First-principles data

r²SCAN+rVV10 run on hexagonal BaOTeZn (space group P63mc, hexagonal) finished: mean on site force constant (Ba) = 95 N/m, mean on site force constant (Zn) = 118 N/m, mean on site force constant (O) = 128 N/m, mean on site force constant (Te) = 95 N/m
r²SCAN+rVV10 run on monoclinic F4In (space group C2/m, monoclinic) finished: mean on site force constant (In) = 340 N/m, mean on site force constant (F) = 147 N/m
r²SCAN+rVV10 run on monoclinic Ba2Br5Cs (space group P21/c, monoclinic) finished: mean on site force constant (Cs) = 28 N/m, mean on site force constant (Ba) = 68 N/m, mean on site force constant (Br) = 40 N/m
DFT (r2SCAN) run on Fe6GeSi (space group P4/mmm) finished: mean on site force constant (Fe) = 160 N/m, mean on site force constant (Ge) = 157 N/m, mean on site force constant (Si) = 143 N/m
DFT (r2SCAN) run on Ba2LaAg5S6 (space group C2/m) finished: mean on site force constant (Ag) = 54 N/m, mean on site force constant (Ba) = 63 N/m, mean on site force constant (La) = 120 N/m, mean on site force constant (S) = 88 N/m
r²SCAN+rVV10 run on cubic Cl6Fr2Tc (space group Fm-3m, cubic) finished: mean on site force constant (Fr) = 32 N/m, mean on site force constant (Tc) = 291 N/m, mean on site force constant (Cl) = 79 N/m
DFT (r2SCAN) run on Ca3Al2As4 (space group Pnnm) finished: mean on site force constant (Ca) = 77 N/m, mean on site force constant (Al) = 133 N/m, mean on site force constant (As) = 122 N/m
r²SCAN+rVV10 run on rhombohedral P2S3Se3Sn (space group R3, rhombohedral) finished: mean on site force constant (Sn) = 145 N/m, mean on site force constant (P) = 325 N/m, mean on site force constant (Se) = 127 N/m, mean on site force constant (S) = 144 N/m
DFT (r2SCAN) run on monoclinic BiCaLaO6Sr (space group Pc, monoclinic) finished: mean on site force constant (Sr) = 108 N/m, mean on site force constant (Ca) = 162 N/m, mean on site force constant (La) = 172 N/m, mean on site force constant (Bi) = 486 N/m, mean on site force constant (O) = 146 N/m
DFT (r2SCAN) run on monoclinic AsGePZn (space group Cc, monoclinic) finished: mean on site force constant (Zn) = 113 N/m, mean on site force constant (Ge) = 201 N/m, mean on site force constant (As) = 178 N/m, mean on site force constant (P) = 189 N/m
DFT (r2SCAN) run on rhombohedral CdSSeZn (space group R3m, rhombohedral) finished: mean on site force constant (Cd) = 108 N/m, mean on site force constant (Zn) = 78 N/m, mean on site force constant (Se) = 143 N/m, mean on site force constant (S) = 114 N/m
DFT (r2SCAN) run on cubic GeLiPdSc (space group F-43m, cubic) finished: mean on site force constant (Li) = 54 N/m, mean on site force constant (Sc) = 144 N/m, mean on site force constant (Pd) = 104 N/m, mean on site force constant (Ge) = 113 N/m